DFT results

compound; case; functional; remark; vacuum level shift relative to the unmodified surface, referenced to the electrostatic potential deep in the slab [eV]
initially bare 4H-SiC(11-20) after adsorption of 3.7 F per nm²; periodic surface cell, 1.07 nm² in area; r²SCAN+rVV10; this method missed its lab check on level shifts; 0.55